DFT results

Cs3Mg3Br7Cl2 in C2/m, monoclinic by r2SCAN → volume 31.7 Å3/atom
Sn4Ge2Se3Te3 in Pm, monoclinic, Sb_Te center (site 1 of 3), 1 out of 6 by PBE (remark: doubtful: it includes the strain energy of another functional's geometry) → substitutional energy 0.72 eV
InAlN2 in P3m1, (11-20) surface, 8.3 Å film by PBEsol → IP 5.35 eV
ZrO2, (101) film, ca. 15 Å thick, outermost oxygen exchanged for selenium by PBEsol → mean NN distance 2.183 Å, thickness between the outermost atoms 15.03 Å, nearest-neighbour distance from a substitution site to the rest of the slab 2.649 Å
Ca3MnO4(0 1 0) slab in C2/m, monoclinic, t_film = 5.0 Å by PBE+U → WF 1.25 eV
W2RuIrO8 in Cmm2, neutral O vacancy (site 1 of 4), 24-atom cell by PBEsol (remark: doubtful) → near-Fermi-level density of states (DOS, window half-width ≈ 0.4 eV) 0.377 states/eV per atom
Li2Mn3NbO8 in C2/m, monoclinic by r2SCAN (remark: doubtful: the cell isn't fully relaxed) → largest atomic spin magnetic moment 3.680 Bohr magnetons
ordered In0.25Al0.25Ga0.5As0.75Sb0.25 in Cm, monoclinic by r2SCAN → calculated electronic band gap 0.72 eV